Simulation summary

With LAK on r²SCAN geometries, we obtain for a Zn atom (bonded to 4 O; to 5 O without the defect; 3.73 Å from the defect) at interstitial H (charge +1; as a hydroxyl; nearest metals Ga at 2.3 Å, In at 2.7 Å, In at 2.8 Å, Ga at 2.8 Å and In at 3.0 Å) in am-InGaZnO4 (remark: such values missed their lab check; a learned potential made the glass) a quadrupole coupling C_Q of ⁶⁷Zn of -29.8 MHz.